Calculated properties

When Pt13V8O42 (space group C2/m) is calculated with r²SCAN+U, the modulus of elasticity in shear is 69 GPa and the Young's modulus E is 185 GPa.
We ran DFT-r2SCAN on the (010) face of CrB-type CoY and found that its WF is 3.08 eV.
When the (101̄0) face of Al₉AuHfPt₈Ta₈ (space group No. 157) is calculated with DFT-r2SCAN, the surface formation energy is 2.58 J m⁻².
When Ba₃Pd₂ (space group No. 164) is calculated with r²SCAN, for the best-conducting or the mean polarisation (remark: above a zero of ε1 at 1.10 eV that is too damped to count), the lowest plasmon excitation energy (polarization-averaged or polarized along the best-conducting direction) is 6.21 eV.
When O₅Ta₂ (space group No. 15) (temperature: 300) is calculated with DFT-r2SCAN, the proportion of heat-carrying phonon scattering due to four-phonon interactions in an r2SCAN BTE calculation at 300 K is 10.6 % and the κ-weighted median phonon MFP (r2SCAN, BTE, 300 K) is 13.4 nm.
When Ba₃O₁₅Ta₅ (space group No. 127) is calculated with DFT-r2SCAN, the width of the transparency window above the lowest plasmon is 2.68 eV, the hyperbolic window width ΔE is 0.32 eV, the chroma C* is 9, the color coordinate L* is 36, the CIELAB a* is -2 and the b* is -8.
We ran Meep, on r²SCAN on GaSiW (space group No. 129) and found that its polarization extinction ratio (PER) of the wire grid at 365 nm is 40.1 dB and its transmission of the wire grid at 365 nm is 61 %.
When Co5GaB2 (space group I4/mcm) is calculated with DFT-r2SCAN, the crystal density is 8.34 g/cc, the ΔE vs. competing phases is 73 meV atom⁻¹, the atomisation energy per atom is 4.97 eV per atom and the electronic density of states at the Fermi level N(EF) is 0.52 per eV per atom.
We ran DFT-r2SCAN on Cu₅Ga₂NiS₈ (space group No. 44) and found that its net magnetic moment μ is 0.00 μB/atom.
When ordered Mg₀.₂₅Cd₀.₅Zn₀.₂₅Sb (space group No. 7) (temperature: 300) is calculated with DFT-r2SCAN, the lattice thermal conductivity along [001] at 300 K obtained by solving the BTE with r2SCAN force constants is 1.36 W/mK.
We ran DFT-HSE06 on Ag₂LiO₄Sb (space group No. 10) and found that its calculated Eg is 1.73 eV.
When SrSeO3 (space group P21/m) is calculated with r²SCAN+rVV10, the compression modulus is 63 GPa.
We ran r²SCAN+U, with HSE06's ε∞ on Ba₃NiO₅Sr (space group No. 129) and found that its maximum phonon frequency ω_max at Γ (with NAC) is 524 cm^-1 and its width of the negative-permittivity region between 30 and 330 cm⁻¹ is 127 cm^-1.
When BaBi₂ (space group No. 14) (spin polarisation off) is calculated with r²SCAN+rVV10, the crystal density is 7.63 g/cc and the atomisation energy per atom is 3.13 eV per atom.
When ordered Hf₀.₇₅Zr₀.₂₅O₂ (space group No. 111) is calculated with DFT-PBEsol, the total (electronic + ionic) dielectric constant is 72.0.
When BaLaScZrO6 (space group Pmc21) is calculated with DFT-r2SCAN, the electronic part of the relative permittivity (εel) is 4.57, the frequency of the lowest-lying optic mode at the zone centre is 74 cm^-1, the maximum phonon frequency ω_max at Γ (with NAC) is 760 cm^-1 and the mean polar phonon frequency is 149 cm^-1.